Within r2SCAN meta-GGA, Sn at the Ir/β-Si3N4 coincidence phase boundary, (111) plane of Ir against (0001) plane of β-Si3N4 (solute coverage 1 atom per 1.60 nm², 25:3 coincidence cell, 30° rotation, Si3N4 strained 3.2% and 3.2%) (remark: not checked against measurements; an idealized interface, with no sites tried inside the Si3N4; the fracture surfaces are metastable; includes a transfer of charge that parted faces wouldn't have) is found to have a ΔE_seg (free surface) for a solute moving from a bulk Ir substitutional site onto the Si3N4 fracture surface, negative if bound of -0.93 eV.
the bond scission step NiCl2* → NiCl* + Cl* on the Al/Ni-terminated (110) facet of NiAl decorated with Al adatoms at 12.8 nm⁻² (surface cell area 0.94 nm²) was studied in rev-vdW-DF2 (remark: this method missed its lab check on clean surfaces' barriers), where its E_TS − E(gas-phase reactant) equals -4.04 eV and its difference in gas-referenced transition-state energy between the covered and clean surfaces (covered − clean) equals -1.17 eV.
Within ωB97M-V/SMD//B3LYP-D4, neutral hydrolysis in water of the Y–O bond in the Y silicate cluster model Y(OH)2(H2O)–OSi(OH)3 (3 extra explicit H2O, pure water, hydrolysis reaction) (remark: this method missed its lab check; the change with temperature is unreliable; the metal has fewer neighbors than in many solids, so may react far more easily than its film; the metal may hold too few waters; ωB97M-V's barriers on metals are below measured ones; forms with a further bridge, which can be much lower, were left out) is found to have a Gibbs free energy barrier at 80 °C (largest rise from the reactants or any preceding minimum) of 31.4 kJ mol⁻¹, a log10(k_Eyring/s⁻¹) per bond at 80 °C in pure water of 8.2, a Gibbs free energy barrier at 160 °C (largest rise from the reactants or any preceding minimum) of 32.3 kJ mol⁻¹ and a log10(k_Eyring/s⁻¹) per bond at 160 °C in pure water of 9.1.
A surface Ti atom (bonded to 7 Si, and to O and C of the adsorbate; level with the adsorbate-free surface's top heavy atom) beside intact adsorbed COS on bare C54-TiSi2(001) (coverage 0.64 per nm²) was studied in r²SCAN+rVV10 (remark: the thin slab distorts; the surface is metastable, as it has a lower form; partly dissociated, with a bond stretched by over 18%), where its Ti-Si bond length (min) equals 2.56 Å, its largest bond length d(Ti–Si) equals 3.03 Å, its Ti(surface)-O(adsorbate) bond distance equals 1.98 Å and its Ti(surface)-C(adsorbate) bond distance equals 2.20 Å.
The band of the symmetric C-H stretch of CH3 bonded to C (2 modes per cell) at the reacting site before the step O-AlMe(OiPr)* + H2O → O-Al(OH)(OiPr)* + CH4 (earlier: AlMe2(OiPr) monomer binds at O-H and loses Me as CH4) on amorphous InGaZnO4 with 6.9 OH per nm² (1.2 nm² cell) was studied in r²SCAN+rVV10 (remark: such values missed their lab check in r2SCAN+rVV10; one small patch, and a learned potential made the glass), where its intensity-weighted mean harmonic frequency equals 3005 1/cm, its anharmonicity-corrected wavenumber (Morse model) equals 2878 1/cm and its harmonic freq. (deuterated, H → D) equals 2160 1/cm.
Within ωB97M-V/SMD//B3LYP-D4, the aqueous oxidation of the Si-Si bond of SiH-Si at a corner of a ten-atom cage cut from silicon and capped with H, as on a (111) face (a cluster model of silicon) by peracetic acid with HF (3 further explicit waters, etchant at 1 mol/L, its parts already together, multistep oxidation) (remark: this method missed its lab check; in ωB97M-V/SMD it lies below a neighboring minimum, so is no barrier from that side) is found to have a Gibbs free energy of the first transition state (Si-O bond formation and H transfer) relative to the separated reactants at 25 °C of 103.3 kJ mol⁻¹.
Re on Ru's site in amorphous Ru80P20 (mean over sites) was studied in PBEsol on r²SCAN geometries (remark: the same calculation in r2SCAN missed its lab check; a learned potential made the glass; sites were chosen for an easy hop of the host's atom), where its Q − Q_self for the vacancy hop, with Ru as the self-diffusing atom (barrier difference less binding) equals 0.18 eV.
An O atom (bonded to 3 In; 3.57 Å from the defect) at an O vacancy holding two H (charge +2; as one H on metal and a hydroxyl; the missing O was bonded to 3 In and 1 Zn; nearest metals In at 2.1 Å, In at 2.1 Å, In at 2.6 Å, Zn at 2.9 Å and In at 3.2 Å) in amorphous In-Zn oxide (In:Zn = 2:1) was studied in LAK on r²SCAN geometries (remark: such values missed their lab check; a learned potential made the glass), where its C_Q(¹⁷O) equals 3.65 MHz.
The Na-vacancy pair (Na_Zn–V_O) in wurtzite zinc oxide in P63mc (charge 0, spin 1/2, about Cs symmetry, nucleus: O with 4 Zn at 1.94 to 2.00 Å, 1.94 Å from the atom with the most spin, mean of 2 alike) was studied in HSE06 hybrid DFT (remark: this charge is never the stable one), where its l = 1 component of the spin population in the atom's PAW sphere equals 0.017 electrons.
Interstitial Co (Co_i) in cubic scandium oxide in Ia-3 was studied in r2SCAN meta-GGA (remark: a lower state may be missing), where its number of unpaired electrons (q = -3) equals 0.0, its local magnetic moment on the Co atom in charge state +4, within its PAW sphere equals 0.93 μ_B, its local magnetic moment on the Co atom in charge state +2, within its PAW sphere equals 2.54 μ_B, its local magnetic moment on the Co atom in charge state +1, within its PAW sphere equals 1.88 μ_B and its local magnetic moment on the Co atom in charge state -2, within its PAW sphere equals -0.19 μ_B.
The band of the antisymmetric C-H stretch of CH3 bonded to N (the lower in wavenumber of 2 such; 6 modes per cell) at the reacting site after the step O-H* + HfCp(NMe2)3 → O-Hf(NMe2)3* + CpH on hydroxylated (101) face of α-cristobalite SiO2 with 4.9 OH nm⁻² present as single silanols (cell area 1.6 nm²) was studied in DFT (PBEsol) (remark: not checked against measurements; the product may have lower forms), where its IR band intensity per simulation cell (electric field along the surface normal) equals 51 km/mol.
the reaction Ru(dmpd)2* → Ru(dmpd)* + dmpd* on Ru(0001) precovered with 1.3 dmpd per nm² (1.59 nm² cell, dmpd: 2,4-dimethylpentadienyl) was studied in harmonic transition-state theory on rev-vdW-DF2 (remark: this method missed its lab check on clean surfaces' barriers; any barrier to entering the layer is left out; the saddle is mainly another motion than the bond's breaking; may be too fast, as any rise to the separated fragments isn't counted), where its log10(reaction probability per collision from the gas) at 300 °C, site blocking by the layer ignored equals -4.6.
The H-H pair (H_i–H_i) in CuAu-type InGaAs2 (In and Ga in alternate (001) planes (the real alloy is mostly random), charge 0, Cs symmetry, atom: the other of the defect's two H, with 1 H as neighbours) was studied in r2SCAN meta-GGA, where its largest principal self-force constant with all other atoms frozen equals 33.1 eV/Å², its second-largest eigenvalue of the single-atom Hessian (all other atoms frozen) equals 0.72 eV/Å², its self-force constant along the softest principal axis with the rest of the lattice frozen equals 0.68 eV/Å² and its harmonic ZPE(H) − ZPE(D) equals 53 meV.
O_i in the interfacial region of SiO2 on Si(001) (0.4 Å within the Si at interface 1, 2 Si bonding partners in the +2 state and 2 Si in the -2 state, E_F = VBM(Si), O2 molecule as reference) was studied in HSE06 hybrid DFT (remark: one site in one model; includes a wider rearrangement of the stack; its rebonding leaves an atom further out short of a bond; not checked against measurements), where its formation energy (q = -1) equals -0.41 eV and its formation energy (q = -2) equals 0.88 eV.
A Ga atom (bonded to 5 O at 1.81 to 2.04 Å) in In-Ga-Zn oxide (amorphous, 1:4:1 metal atomic ratio) (defect-free, melt-quenched sample 8) was studied in LAK on r²SCAN geometries (remark: such values missed their lab check; a learned potential made the glass), where its ⁷¹Ga quadrupole coupling C_Q (eQV_zz/h) equals 22.3 MHz.
The reaction Ti(NMe2)4 → Ti(NMe2)3* + NMe2* (dissociative adsorption) on Ta(110) clean surface (1.23 nm² surface cell) was studied in rev-vdW-DF2//r²SCAN+rVV10 (remark: r2SCAN+rVV10 missed its lab check on barriers; its electronic state is in doubt), where its E_a (relative to the adsorbed state) equals 0.43 eV, its saddle-point energy relative to the separated reactants equals -2.32 eV, its activation energy of the reverse reaction equals 0.08 eV and its energetic span δE, max(E_j − E_i) with state j after state i equals 0.43 eV.
An F atom (in F5W; bonded to W) of the adsorbed product of the step O-H* + WF6 → O-WF5* + HF on Al2O3 (amorphous, 7.2 surface OH per nm²) (at a coverage of 0.90/nm²) was studied in r²SCAN ΔSCF on r²SCAN+rVV10 geometries (remark: its lab check passed, but had no case like this; one small patch, and a learned potential made the glass; the surface is metastable, as it has a lower form; the product may have lower forms; less sure, as electrons probably drifted into a level that the hole pulls down), where its F 1s binding energy (referenced to the vacuum level of the adsorbate-free surface, calibrated to one measured line) equals 690.38 eV.
Within r2SCAN meta-GGA, Zn2SnO4 (P4122) with 12.5% of the Sn sites occupied by Sb (1.5×10²¹ cm⁻³) (periodic dopants in the neutral charge state, lattice vectors of the r2SCAN-relaxed undoped host, spin-orbit effects omitted) (remark: the same calculation in HSE06 missed its lab check) is found to have an absorption-edge blueshift of the pristine host in the rigid-band approximation (RBA) at equivalent electron doping of 1.375 eV, a Drude effective mass of the dopant-free host with as many conduction electrons, modelled with rigid bands of 0.471 mₑ and an unscreened plasmon energy of the undoped host at matched electron density in the rigid-band approximation (RBA) of 2.13 eV.
Within r²SCAN+rVV10 on rescaled r²SCAN geometries, I diffusing interstitially in Ni2Al3 in P-3m1 (stable configuration: substitutional I on the Al sublattice plus the ejected Al atom) (remark: not checked against measurements; the lowest interstitial has a host atom off its site, which may take a high barrier to reach; in the undisturbed crystal it would dissolve less, bind to vacancies much more strongly and perhaps move faster; reaching this path from the most stable site may cost more) is found to have a migration energy E_m along [001] excluding zero-point energy of 1.53 eV and a diffusion barrier along [001] with r2SCAN zero-point correction of 1.52 eV.
The reaction Zr-O + CH3OH → Zr-OCH3 + H-O of one molecule with one Zr-O bond in ZrO2 (amorphous) (a 2.18-Å bond chosen so that the product is low in energy, with 6 O on the attacked Zr and 4 Zr on the leaving O at 100°, 103° and 106° to the bond) was studied in r²SCAN+rVV10 (remark: barely checked against measurements; a learned potential made the glass; other bonds change too; probably about 0.2 eV too low, to judge by coupled cluster on molecules; the search is unsure in glasses with a metal; the attacked bond doesn't fully break), where its relative TS energy ΔE_TS (w.r.t. the gas-phase reactant and guest-free glass) equals 1.70 eV and its barrier to reaction from the molecule's energetically most favourable state beside the bond equals 1.43 eV.
a single interstitial Ni atom in a-Y2Si2O7 (total cell charge +2, mean over cells of the lowest-energy site) was studied in r2SCAN meta-GGA (remark: a learned potential made the glass), where its Bader charge of Ni equals 1.26 e and its net magnetic moment (spin) equals 2 μ_B.
an interstitial hydrogen impurity just beneath the (0001) face of titanium (1.9 H/nm², most stable site at a depth of 2.15–4.3 Å) was studied in rev-vdW-DF2 (remark: magnetic, but relaxed without spin), where its vertical position of H above the clean surface's outermost atoms equals -3.37 Å, its nearest H–Ti separation equals 2.07 Å and its Bader charge on H equals -0.70 e.
a lone In atom adsorbed on H-covered Ge(100)-2×1 (two H per dimer, one on each Ge atom) was studied in transition-state theory on PBEsol with r²SCAN+rVV10's prefactor (remark: the same calculation in r2SCAN+rVV10 missed its lab check on barriers; only a scale, as the barrier is under 3 kT), where its adatom hop rate per path along the easy diffusion direction at 400 °C equals 5.2e+10 s⁻¹.
B on Si's site next to O on N's site in β-Si3N4 in P63/m (on the N site with 3 Si neighbours at a mean 1.73 Å, net spin 0 μB at charge 0 and 1 μB at charge -1) was studied in HSE06 hybrid DFT (remark: one charge is never the lowest (negative U)), where its (-/0) charge transition level above the VBM equals 5.62 eV and its (-/0) charge transition level below the CBM equals 0.14 eV.